Calculated properties

formula	space group	method	result	experiment
CaF2	Fm-3m	GGA-PBEsol	D_calc 3.245 g/cm³; mean nearest-neighbour (NN) spacing 2.350 angstrom; lattice parameter a 5.427 angstrom; avg. NN distance at the Ca site (8 neighbors) 2.350 angstrom	density = 3.18 g/cm³ (CaF2 type), a = 5.45 Å
Ge1 Ta1	No. 194	r²SCAN	D_calc 9.673 g/cm³; mean nearest-neighbour (NN) spacing 2.544 angstrom; lattice parameter a 4.445 angstrom; c-axis lattice parameter 5.087 angstrom; avg. NN distance at the Ta site (4 neighbors) 2.555 angstrom	-